Calculated properties

1. Ga4Al2As3P3 [P3m1, #156]: HSE06 ΔE_f -0.5 eV/atom
2. Zr2TiTe6 (zirconium titanium telluride) [R-3, #148]: rVV10 ΔE_f -0.8 eV/atom
3. TaGaAl2 [I4/mmm]: r2SCAN ΔE_f -0.4 eV/atom
4. intermetallic ZrTiMo [P3m1, #156]: r2SCAN ΔE_f 0.0 eV/atom
5. ScGa2AlN4 [Pmm2]: SevenNet-0 (machine-learned potential) ΔE_f -1.0 eV/atom
6. WMn2Pt [P4/mmm]: PBEsol ΔE_f -0.1 eV/atom
7. Heusler Co2FeSn [Fm-3m]: HSE06 ΔE_f -0.2 eV/atom
8. Ti2Ge (titanium germanide) [P4/nmm, #129]: HSE06 ΔE_f -0.6 eV/atom
9. TiNb3CN3 [Pm-3m]: HSE06 ΔE_f -1.1 eV/atom
10. LuTlS2 (lutetium thallium sulfide) [R-3m, #166]: HSE06 (remark: doubtful: it includes the strain energy of another functional's geometry) ΔE_f -1.6 eV/atom
11. MoNi2 [Cmcm]: PBEsol ΔE_f -0.1 eV/atom
12. Hf2TaNbC4 [P2/m]: PET-OMat-S (machine-learned potential) ΔE_f -0.8 eV/atom